formula & space group & theory & remark & result \\
\hline
Sn$_{2}$Sb$_{2}$O$_{4}$ICl & Amm2 & DFT-PBEsol & doubtful: it relaxed to a cell whose proportions differ from the given one's by over 8% & calculated band gap 1.06 eV \\
CaMg$_{2}$Se$_{3}$ & P$\bar{3}$m1 & DFT (r2SCAN) & - & effective mass of electrons 0.42 m₀ \\